transition-state theory on optB88-vdW//r2SCAN+rVV10 run on amorphous SiO2 surface with an OH density of 4.1 nm⁻², MoO2Cl2 adsorbed on a full inhibitor layer of 1,2,4-triazole (bound by triazole + OH* → C2H2N3* + H2O; 3.4 per nm²), 10 Pa gas pressure, 1.45 nm² cell (remark: not checked against measurements; one patch of a glass that a learned potential made; the slab has a lower form; with estimated vibrations) finished: lg θ_eq for molecular adsorption at 400 °C, with no reactions considered = -6.0